Simulation summary

According to DFT-r2SCAN, a neutral Ga vacancy (5-fold site) in CaPtPdGa2 (P4/nmm) (30-atom cell) has an average displacement of first-nearest-neighbor atoms away from the defect site of -0.004 Å and a maximum displacement of a host atom from its unrelaxed position of 0.276 Å.
At the DFT-r2SCAN level, a neutral Sc$_\text{Ga}$ center (14-fold site) in ScCoGa$_{3}$ (Pm$\bar{3}$m) (30-atom cell) shows an average displacement of first-nearest-neighbor atoms away from the defect site of 0.027 Å and a maximum displacement of a host atom from its unrelaxed position of 0.276 Å.
At the DFT-r2SCAN level, a neutral Al$_\text{Cu}$ center in YCu$_{3}$Al$_{2}$ (P6/mmm) (54-atom cell) shows an average displacement of first-nearest-neighbor atoms away from the defect site of 0.040 Å and a maximum displacement of a host atom from its unrelaxed position of 0.111 Å.
At the DFT-r2SCAN level, a neutral Va$_\text{P}$ center in ordered InP$_{0.25}$As$_{0.25}$Sb$_{0.5}$ (P$\bar{4}$m2) (32-atom cell) shows an average displacement of first-nearest-neighbor atoms away from the defect site of -0.183 Å and a maximum displacement of a host atom from its unrelaxed position of 0.235 Å.
According to DFT-r2SCAN, a neutral Cu-on-Ir antisite in MgSc4Ir2Cu (R-3m) (32-atom cell) has an average displacement of first-nearest-neighbor atoms away from the defect site of 0.020 Å and a maximum displacement of a host atom from its unrelaxed position of 0.070 Å.
At the DFT-r2SCAN level, a neutral Sn vacancy in SnGe14C (P3m1) (64-atom cell) shows an average displacement of first-nearest-neighbor atoms away from the defect site of -0.565 Å and a maximum displacement of a host atom from its unrelaxed position of 0.632 Å.
According to DFT-PBEsol, a neutral Va$_\text{Zn}$ center in CaAu$_{6}$Zn$_{6}$ (P6/mmm) (39-atom cell) has an average displacement of first-nearest-neighbor atoms away from the defect site of -0.063 Å and a maximum displacement of a host atom from its unrelaxed position of 0.156 Å.
At the rVV10 level, a neutral Cr$_\text{Sb}$ center in CrSb$_{3}$S$_{8}$ (R$\bar{3}$m) (24-atom cell) shows an average displacement of first-nearest-neighbor atoms away from the defect site of -0.192 Å and a maximum displacement of a host atom from its unrelaxed position of 0.230 Å.
At the DFT-r2SCAN level, a neutral Fe-on-Co antisite (next to 12 Co) in FeCo7 (Fm-3m) (32-atom cell) shows an average displacement of first-nearest-neighbor atoms away from the defect site of 0.017 Å and a maximum displacement of a host atom from its unrelaxed position of 0.017 Å.
According to DFT-r2SCAN, a neutral Va$_\text{Nb}$ center (site 3 of 5) in Nb$_{14}$VPt (P4/mmm) (32-atom cell) has an average displacement of first-nearest-neighbor atoms away from the defect site of -0.104 Å and a maximum displacement of a host atom from its unrelaxed position of 0.106 Å.
According to DFT-r2SCAN, a neutral Va$_\text{Hf}$ center in K$_{2}$HfTeO$_{6}$ (Fm$\bar{3}$m) (40-atom cell) has an average displacement of first-nearest-neighbor atoms away from the defect site of 0.074 Å and a maximum displacement of a host atom from its unrelaxed position of 0.131 Å.
According to DFT-r2SCAN, a neutral Va$_\text{Ru}$ center (4-fold site) in V$_{2}$Ru$_{3}$ (I4/mmm) (25-atom cell) has an average displacement of first-nearest-neighbor atoms away from the defect site of -0.084 Å and a maximum displacement of a host atom from its unrelaxed position of 0.092 Å.